Computed values

With Boltzmann equation in r2SCAN+rVV10, we obtain for Cu3SbSe4 in I-42m (temperature: 300) a mean relative phonon linewidth at room temperature (BTE, r2SCAN) of 3.27 % and a proportion of κL due to wave-like phonon tunnelling at room temperature (Boltzmann equation, r2SCAN) of 3.21 %.